NH3* dissociation to NH2* + H* on Br/Mo(321) with 7.2 Br atoms/nm², supercell area of 1.11 nm² / RPBE//rev-vdW-DF2 (remark: any barrier to entering the layer is left out) / apparent activation barrier, referenced to the gas-phase reactant 0.61 eV
Pca2_1 Hf0.5Zr0.5O2 (100) slab in vacuum (6 cation layers), polar along c, Hf and Zr ordered in alternate layers, after adsorption of 2 H2O on each face of the 26 Å² cell / HSE06 on r²SCAN+rVV10 geometries (remark: not checked against measurements; the bare film is only metastable; sensitive to the arrangement of H) / IE shift vs. bare film (from bulk Ev, avg. of both faces) -1.65 eV
amorphous indium-gallium oxide (1:2 In:Ga), O atom (bonded to 1 In and 3 Ga; 2.41 Å from the defect) at interstitial H (charge -1; as H on metal; nearest metals Ga at 1.7 Å, In at 1.9 Å, Ga at 3.1 Å, Ga at 3.2 Å and In at 3.2 Å) / HSE06 on r²SCAN geometries (remark: such values missed their lab check; a learned potential made the glass; usually not the lowest form at this charge; includes a lasting rearrangement of the glass; the sign means little, as η is near 1) / C_Q(¹⁷O) 3.31 MHz
α-cristobalite SiO2(101) with 4.9 single silanols per nm², S atom (in C2H6OSSb; bonded to H and Sb) of the adsorbed product of the step O-Sb(OEt)2* + H2S → O-Sb(OEt)(SH)* + EtOH (earlier: Sb(OEt)3 binds at O-H and loses OEt as EtOH), coverage 0.61 per nm² / r²SCAN ΔSCF on r²SCAN+rVV10 geometries (remark: not checked against measurements; the product may have lower forms; less sure, as electrons probably drifted into a level that the hole pulls down) / ΔBE(S 2p3/2) vs. gas-phase H2S (reference S bonded to 2 H) -1.91 eV / final-state contribution to the S 2p3/2 core-level shift relative to S bonded to 2 H in gas-phase H2S -1.96 eV
pristine Cu2O(111) after adsorption of 4.8 HCl/nm², reaction HCl(g) → HCl(surface, split or whole), 1.24 nm² supercell / r²SCAN+rVV10 (remark: not checked against measurements; a rebuilt layer, which a real surface needn't reach) / integral reaction energy at this coverage, averaged from zero coverage -1.82 eV / ΔEr averaged over the coverage interval starting at 2.4 nm⁻² and ending at this coverage -1.59 eV
diamond cubic elemental silicon [Fd-3m, No. 227], nearest-neighbor B_Si–Cr_i pair, M_tot = 4 μ_B at q = +1, M_tot = 5 μ_B at q = 0 / HISS (remark: from an extrapolated curve; such barriers missed their lab check, and real ones can be far lower) / Eb,p (classical, CC diagram, q = 0 before capture) 0.24 eV
hexagonal lanthanum sesquioxide, Sc_La defect, charge +1, spin 1/2, about Cs symmetry, nucleus: O with 5 La at 2.74 to 2.80 Å and 6 O at 3.00 to 3.13 Å, with the most spin / DD-PBE0 on HSE06 geometries / ¹⁷O isotropic hyperfine coupling constant -37.3 MHz / uniaxial hyperfine constant b of the oxygen-17 nucleus (A∥ = a + 2b) -122 MHz / ¹⁷O quadrupole coupling constant -15.6 MHz / N↑ − N↓ in the atom's Voronoi cell 0.854 electrons
HCl-modified GaN(0001) (7.6 HCl adsorbed per nm², top Ga initially 75% NH2-capped and 25% NH3-capped), removal of one surface atom as NH3(g), 1.05 nm² supercell / HSE06//r²SCAN+rVV10 (remark: not checked against measurements; a rebuilt layer, which a real surface needn't reach; an upper bound; the polar slab has an unscreened field) / lowest removal energy found among the sites, with any ligands supplied by the surface 0.80 eV
Hf0.5Zr0.5O2 on SiO2/Si(001), O vacancy (charge 0; 0.9 Å into the amorphous Hf0.5Zr0.5O2 from the SiO2/Hf0.5Zr0.5O2 interface nearest the channel's lower face; nearest its centre are Si at 1.4 Å, Zr at 2.2 Å and Zr at 2.2 Å) in a stack / PBEsol on HSE06 geometries (remark: atoms' shifts narrowly missed their lab check; one small model of the interface) / initial-state O 1s XPS shift produced by the defect at a single atomic site 3.7 Å from its center 0.00 eV / initial-state Si 2p XPS shift produced by the defect at a single atomic site 3.8 Å from its center 0.02 eV / initial-state Hf 4f XPS shift produced by the defect at a single atomic site 3.8 Å from its center -0.04 eV
the aqueous equilibrium [TiO(H2O)5]²⁺ + C10H16N2O8 ⇌ [Ti(C10H14N2O8)(H2O)2]²⁺ + 4 H2O, ligand, in any protonation state: ethylenediaminetetraacetate / r²SCAN-D4/SMD//B3LYP-D4 with no outer waters (remark: not checked against measurements, and ωB97M-V/SMD's mean absolute error on binding constants is 9.3 log units) / log_10 K (25 °C) 10.0
bixbyite (Ia-3) Y2O3 with a hydroxylated (111) face carrying bridging OH at an areal density of 3.1 nm⁻², C atom (in C5H7O2; bonded to O and 2 C; one of 2 alike) of reacted acetylacetone (enol) (split into C5H7O2 (on Y) and H (on O)), coverage 0.52 × 10¹⁴ cm⁻² / HSE06 ΔSCF on r²SCAN+rVV10 geometries (remark: its lab check passed, but had no case like this; other products may be lower; less sure, as electrons probably drifted into a level that the hole pulls down) / binding energy Eb of the carbon 1s level with respect to the vacuum level of the surface without adsorbates (calibrated to one measured line) 291.44 eV
bare GaAs(110), etch step *GaBr + HBr(g) → *GaBr-Br + H (on 1 As), where Br is shared with Ga (HBr splitting its H-Br bond; once the site has reacted with 1 HBr), 1.35 nm² cell / HSE06-D3(BJ)//r²SCAN+rVV10 (remark: not checked against measurements) / reactant adsorption energy (negative if bound) -0.80 eV / product energy relative to the separated reactants -0.49 eV
near-interface C_Si defect in SiO2/4H-SiC(1-100), 2.1 Å into the 4H-SiC from interface 2, at a site bonded to 4 C, Fermi level at the VBM of 4H-SiC, against graphite and Si / DFT-r2SCAN (remark: one site in one model; not checked against measurements) / E_form(q = 0) 3.52 eV
divanadium nitride [P-31m, No. 162], Mg diffusing by the vacancy mechanism, occupying the V lattice site, associated with a missing V atom / PBEsol on r²SCAN geometries (remark: not checked against measurements) / Eb(solute–vacancy), with Eb > 0 for attraction 0.28 eV
reaction Ir(acac)(CO)2* + H* → Ir(CO)2* + Hacac* on Ir(211) precovered with 5.5 H per nm², 1.82 nm² cell, Hacac: acetylacetone (enol), acac: acetylacetonate / optB88-vdW//rev-vdW-DF2 (remark: the same calculation in rev-vdW-DF2 missed its lab check on clean surfaces' barriers; an adsorbed state may be short-lived; the barrier may be too low, as DFT didn't follow the whole path; DFT didn't follow the whole path) / transition-state energy relative to the separately adsorbed reactants 0.95 eV
the gas-phase reaction MoCp2 + Si(OH)(OSiH3)3 → MoH(OSi(OSiH3)3)Cp2, second reactant: a molecular model of a lone silanol; surface modeled: silica / transition-state theory with Eckart tunneling on PW6B95-D3(BJ)//ωB97X-D3(BJ) (remark: not checked against measurements; needs a change of spin, so may be far slower; another path, which needs no crossing of spins, may set the rate) / log10(k∞/cm³ molecule⁻¹ s⁻¹) at 100 °C on the singlet surface -18.6 / log10(k∞/cm³ molecule⁻¹ s⁻¹) at 200 °C on the singlet surface -18.4 / log10(k∞/cm³ molecule⁻¹ s⁻¹) at 300 °C on the singlet surface -18.2 / log10(k∞/cm³ molecule⁻¹ s⁻¹) at 400 °C on the singlet surface -18.0
borophosphosilicate glass with three B and two P to 14 Si (modelled as Si28B6P4O75), reaction Si-O + HCl → Si-Cl + H-O of one molecule with one Si-O bond, lowest found in a search over such bonds / PBE0-D3(BJ) on r²SCAN+rVV10 geometries (remark: barely checked against measurements; the glass is a bond-switching model; probably about 0.2 eV too low, to judge by coupled cluster on molecules; a higher saddle may lie on the way) / transition-state energy relative to the gas-phase molecule and pristine glass 0.82 eV
hafnium(IV) silicate [I4_1/amd, No. 141], Zn_i migration, path: the lowest for long-range travel along one line, charge 0 / DFT-HSE06 (remark: not checked against measurements) / lowest principal component of the activation elastic dipole tensor, transition state minus the orientation average of the ground state (positive if the crystal expands) -15.0 eV / ΔP2 (ΔP1 ≤ ΔP2 ≤ ΔP3), principal values of the saddle-point elastic dipole minus the orientation-averaged ground-state dipole, positive = expansive 1.7 eV / highest principal value of the activation elastic dipole tensor (saddle point minus orientation-averaged ground state, positive for expansion) 2.6 eV
SiH3CH3* → SiH2CH3* + H* on Si-terminated C54-TiSi2(111) with 17.6 Ti/nm² preadsorbed, supercell area of 1.36 nm² / harmonic transition-state theory on RPBE//rev-vdW-DF2 (remark: the program warned about an electronic state; an adsorbed state may be short-lived) / log10 of the reverse reaction rate per site in s⁻¹ at unit coverages and 300 °C 6.9
ferroelectric orthorhombic hafnium(IV) oxide, nearest-neighbor La_Hf–Ta_Hf pair, charge -1, spin 1/2, about C1 symmetry, nucleus: O with 2 Hf at 2.06 to 2.16 Å, 1 Ta at 2.17 Å and 1 La at 2.89 Å, 2.17 Å from the atom with the most spin / DFT-HSE06 (remark: the electron may be partly the host's own) / ¹⁷O isotropic hyperfine coupling constant 1.53 MHz / uniaxial hyperfine constant b of the oxygen-17 nucleus (A∥ = a + 2b) -4.27 MHz / ¹⁷O quadrupole coupling constant 1.45 MHz / η 0.72 / N↑ − N↓ in the atom's Voronoi cell 0.047 electrons / spin-up minus spin-down p occupation in the atom's PAW sphere 0.008 electrons
Ni(CH2CHCH2)* dissociation to Ni(CH2CHCH)* and H* on the Al/Ni-terminated NiAl(110) surface at a preadsorbed Al(CH3) coverage of 6.4 nm⁻², supercell area of 0.94 nm² / RPBE//rev-vdW-DF2 (remark: the layer rearranges into a higher form than its reference, and a lower one may exist; an adsorbed state may be short-lived) / reverse reaction barrier with respect to separately adsorbed products 0.21 eV
freestanding (101)-oriented tetragonal HfO2 (P42/nmc) thin film with a thickness of 6 cation layers, hkl with respect to a = 3.6 Å, b = 3.6 Å, c = 5.2 Å, both faces with 2 adsorbed H2O, 2 La on Hf sites and 1 O vacancy per 45 Å² supercell, dopants at the film centre / one-shot HSE06 on r²SCAN+rVV10 orbitals and geometries (remark: not checked against measurements; the doped film is only metastable) / dopant solution energy (source: hexagonal La2O3, sink: monoclinic HfO2) -0.192 eV per La
bare Rh(111), C atom (bonded to H and 2 C, and to Rh of the surface; one of 4 alike) of intact adsorbed CpH, coverage 1.01 per nm² / RPBE ΔSCF on r²SCAN+rVV10 geometries (remark: its lab check passed, but had no case like this) / BE(C 1s) relative to the Fermi edge with single-line experimental calibration 283.76 eV
oxygen-vacancy–fluorine complex near the interface of Al2O3-capped GaN(0001), a-Al2O3/GaN(0001) Ga-face, interface 1, 1.1 Å into the a-Al2O3 / DFT-HSE06 (remark: one site in one model; one charge is only metastable; includes a wider rearrangement of the stack; its depth differs with its charge; this method missed its lab check) / (+1/-1) charge transition level above the VBM of GaN 3.34 eV
Ru(0001), with a full layer of H in fcc hollows, C atom (in C12H31MoN4, which has no bond to the surface; bonded to 3 H and N; C-N 1.48 Å; one of 3 alike) of reacted Mo(NtBu)2(NMe2)2 (turned into C12H31MoN4 (with H from the slab, with no bond to the surface)), coverage 0.63 per nm² / r²SCAN ΔSCF on r²SCAN+rVV10 geometries (remark: not checked against measurements; other products may be lower) / initial-state part of the C 1s shift (relative to C bonded to 3 H and N in gaseous Mo(NtBu)2(NMe2)2, after adding the adsorbate-free surface's work function) 2.26 eV
HF* → F* + H* on Si-terminated Mo3Si(110) with 17.7 F/nm² preadsorbed, supercell area of 1.35 nm² / RPBE//rev-vdW-DF2 (remark: the surface itself rearranges; the barrier may be too high, as the path starts above the reactants' lowest state; the layer rearranges into a higher form than its reference, and a lower one may exist) / activation energy from the adsorbed reactant 2.46 eV
Si(001)–HfO2 interface, O atom (bonded to 1 H at 0.96 Å and 2 Hf at 2.13 to 2.18 Å; bonded to the added H; 2.3 Å into the amorphous HfO2 from the interface) at an O vacancy with added H (charge +1; 1.7 Å into the amorphous HfO2 from the interface) in a stack / PBEsol ΔSCF on HSE06 geometries (remark: atoms' shifts narrowly missed their lab check; one small model of the interface; atoms move off their sites; the passivant doesn't stay bonded at the defect) / O 1s BE shift vs. the same atom without the defect 2.20 eV / ΔEB^initial(O 1s) vs. the same atom without the defect 1.51 eV / screening part of the defect-induced O 1s core-level shift (same atom, with vs. without the defect) 0.69 eV
amorphous indium-zinc oxide (2:1 In:Zn), O atom (bonded to 3 In and 1 Zn at 1.94 to 2.22 Å), quenched structure 4, no defects / r²SCAN with semicore states (remark: such values missed their lab check; a learned potential made the glass) / C_Q(¹⁷O) -2.64 MHz
polar Pca2_1 Hf0.5Zr0.5O2(001) slab between the O faces of two RuO2(100) electrodes shorted together, 8 cation planes thick, ordered alloy, rutile RuO2 strained to fit the film, abrupt single-domain model, polarization counted from cubic fluorite, with 1/2 O removed and 1/2 N added for each outermost cation at its top interface, polarized away from the top interface / RPBE on r²SCAN+rVV10 geometries (remark: the same calculation in HSE06 missed its lab check; an electrode reconstructed; sensitive to spin) / Φn (P pointing away from the interface) 2.61 eV / electron injection barrier at the electrode to which the polarization points 1.72 eV / Φp (P pointing away from the interface) 1.52 eV / p-type Schottky barrier with polarisation pointing towards the interface 2.41 eV
Si2Cl6 adsorbate on the (010) face of fluorinated β-Ga2O3, 2.9 terminal F/nm² and 8.7 bridging F/nm², adsorbed as the whole molecule, 0.73 per square nanometre / r²SCAN+rVV10 (remark: the surface is metastable, as it has a lower form) / net QTAIM charge of the adsorbate 0.27 e / ΔE_vac on adsorption -0.27 eV
rock salt GaN with Ca on 25% of the cation sites and Ge on 25% of the cation sites, stress-free, one quasi-random Ga24Ca12Ge12N48 cell / HSE06 on r²SCAN+rVV10 geometries (remark: not checked against measurements) / VBM position with the wurtzite VBM as zero, anion-aligned -0.29 eV / ΔEc relative to wurtzite (anion-aligned) 0.15 eV
gaseous SnMe2(OMe), name: methoxodimethyltin / binary-encounter-Bethe (BEB) theory on G0W0 levels//ωB97X-D3(BJ) (remark: not checked against measurements) / total electron-impact ionization cross section at 8 eV 0.0299 Å² / total electron-impact ionization cross section at 10 eV 0.332 Å² / total electron-impact ionization cross section at 12 eV 1.14 Å² / total electron-impact ionization cross section at 15 eV 2.70 Å² / total electron-impact ionization cross section at 20 eV 6.39 Å² / total electron-impact ionization cross section at 30 eV 11.4 Å²